r²SCAN+rVV10 gives initially bare rutile GeO2(110), after replacing 0.9 O per nm² by S (1.07 nm² supercell) (remark: from a provisional projection; sensitive to the slab's thickness) an ICOHP(S-Ge), mean for added S bonded to 2 Ge of -6.37 eV and an average covalent bond order ICOBI between S and Ge for newly added S bonded to 2 Ge of 0.85.